Calculated properties

ordered Sn₀.₅Ge₀.₅STe₀.₂₅Se₀.₇₅, isolated sheet
functional: DFT (PBEsol)
remark: doubtful
work function φ: 5.65 eV

ordered Na₀.₅Li₀.₅Ga₄ in C2/m, (010) surface, slab thickness = 8.4 Å
functional: AM05
work function φ: 3.63 eV

HfTe₅, point defect S_Te (next to 2 Hf and 1 Te) in a sheet, 3.33% S substitution
functional: DFT (PBE)
work function φ: 4.54 eV

ReSTe in F-43m, (001) surface, 15.3 Å film
functional: RPBE
work function φ: 4.61 eV

YInN₂ in P4/nmm, (100) surface, slab thickness = 8.6 Å
functional: DFT (LDA)
work function φ: 4.14 eV

AgBiAsCl in R3m, isolated sheet, number of layers: 4
functional: PBE+D3(BJ)
remark: doubtful
work function φ: 3.67 eV

W3Mo2 in C2/m, (100) surface, 13.0 Å film
functional: DFT (r2SCAN)
work function φ: 4.38 eV

MnP-type NiSi, (100) surface, slab thickness = 5.1 Å
functional: DFT (PBE)
work function φ: 4.81 eV
experiment: NiSi (Pnma): work function = 4.82 eV